{"formula": "WVN2", "sg": "P-6m2", "xc": "r2SCAN", "C13 [GPa]": 190.6, "C33 [GPa]": 834.6, "C44 [GPa]": 199.1, "ħω_p (directional average) [eV]": 5.390, "ω_p (basal plane) [eV]": 5.282, "bare c-axis plasma frequency ω_p,c [eV]": 5.599}
{"formula": "TiRu2Ga", "sg": "P4/mmm", "xc": "PBEsol", "C13 [GPa]": 171.0, "C33 [GPa]": 362.3, "C44 [GPa]": 106.4, "ħω_p (directional average) [eV]": 4.988, "ω_p (basal plane) [eV]": 4.438, "bare c-axis plasma frequency ω_p,c [eV]": 5.938}
{"formula": "RuCoAl2", "sg": "P4/mmm", "xc": "PBEsol", "C13 [GPa]": 144.3, "C33 [GPa]": 342.4, "C44 [GPa]": 134.2, "ν_H": 0.258, "polycrystalline P-wave velocity [km/s]": 7.060, "transverse wave speed c_T in a polycrystalline solid [km/s]": 4.031}
{"formula": "ordered In0.25Ga0.5Al0.25As", "sg": "P-4m2", "xc": "PBEsol", "C13 [GPa]": 49.49, "C33 [GPa]": 100.5, "C44 [GPa]": 47.09, "ν_H": 0.265, "empirically estimated Vickers hardness [GPa]": 5.577, "polycrystalline P-wave velocity [km/s]": 4.803}
{"formula": "MoCo2Al", "sg": "P4/mmm", "xc": "PBEsol", "C13 [GPa]": 166.2, "C33 [GPa]": 353.1, "C44 [GPa]": 182.6, "ħω_p (directional average) [eV]": 4.686, "ω_p (basal plane) [eV]": 4.830, "bare c-axis plasma frequency ω_p,c [eV]": 4.386}
{"formula": "TiNbCN", "sg": "P3m1", "xc": "PBEsol", "C13 [GPa]": 106.4, "C33 [GPa]": 736.8, "C44 [GPa]": 52.47, "ħω_p (directional average) [eV]": 3.784, "ω_p (basal plane) [eV]": 4.097, "bare c-axis plasma frequency ω_p,c [eV]": 3.062}
{"formula": "Ta2RuCu", "sg": "I4/mmm", "xc": "PBEsol", "C13 [GPa]": 192.5, "C33 [GPa]": 346.8, "C44 [GPa]": 111.4, "ħω_p (directional average) [eV]": 5.722, "ω_p (basal plane) [eV]": 5.817, "bare c-axis plasma frequency ω_p,c [eV]": 5.527}
{"formula": "YGaN2", "sg": "P-4m2", "case": "-2% biaxial strain in the (001) plane", "xc": "PBEsol", "C13 [GPa]": 123.8, "C33 [GPa]": 208.3, "C44 [GPa]": 13.80, "total energy per atom referenced to zero strain [meV atom⁻¹]": 5.379, "average in-plane normal stress (+ tensile, − compressive) [GPa]": -2.939, "ν_H": 0.416}